Calculations on the Au–S complex (Au_Si–S_Si) in silicon-I (charge +1, spin 1, about C3v symmetry, nucleus: Si with 4 Si at 2.35 to 2.36 Å, 5.93 Å from the atom with the most spin, mean of 6 alike) with PBEsol on HSE06 geometries (remark: the ground state is unsure; the isotropic part lacks core polarization) yield a Si-29 contact hyperfine constant of -11.2 MHz and an anisotropic ²⁹Si hyperfine constant b (A∥ = a + 2b) of -2.24 MHz.

Calculations on Ru replacing Si in 4H-silicon carbide (4H polytype, charge -1, spin 1/2, on the hexagonal site of Si, about Cs symmetry, nucleus: Si with 4 C at 1.85 to 1.90 Å, 3.09 Å from the atom with the most spin, mean of 2 alike) with r²SCAN on HSE06 geometries (remark: the isotropic part lacks core polarization) yield a Si-29 contact hyperfine constant of -19.0 MHz and an anisotropic ²⁹Si hyperfine constant b (A∥ = a + 2b) of -1.42 MHz.